Calculated properties

AgTiHf₂ [P4/mmm] by r²SCAN => formation enthalpy -0.02 eV/atom
Au₂LiNaF₈ [C2/m], +3.6% biaxial strain parallel to (001) by GW (G0W0@r2SCAN) => calculated Eg (direct) 6.789 eV